Within r2SCAN on HSE06 geometries, Mg on Zr's site next to Nb on Zr's site in monoclinic ZrO2 (P21/c) (charge -2, spin 1/2, about C1 symmetry, nucleus: Nb with 7 O at 1.99 to 2.28 Å, part of the defect and with the most spin) (remark: transition-metal guests' couplings missed their lab check; the orbital term is left out, and may be large; in a test radical the isotropic part was over 25% off the all-electron value) is found to have a dipolar ⁹³Nb hyperfine coupling T (A∥ = A_iso + 2T) of 89.3 MHz.